ordered Hf0.5Zr0.5O2 [P-4m2], O_i^×, 48-atom cell by DFT (PBEsol) → largest shift of a host atom 0.754 Å
D019 MgCd3 [P63/mmc], Pb substituting for Cd, 1 in 18 by DFT (PBE) (remark: doubtful) → density of states within about 0.4 eV of the Fermi level 0.324 states/eV per atom
Zr3GeO8 [I-42m], Nb substituting for Zr (4-fold site), 1 in 6 by DFT (PBE) → lattice constant a 5.039 Å, lattice constant c 10.57 Å, mean distance from the doped site to its 4 nearest neighbours 1.985 Å, change in volume per atom -0.540 %
Zr2TiPdSi4 [Pm] by PET-OMAD-S (machine-learned potential) → shear modulus (Hill average) 61.31 GPa, Young's modulus (Hill average) 159.9 GPa, Poisson's ratio (Hill average) 0.304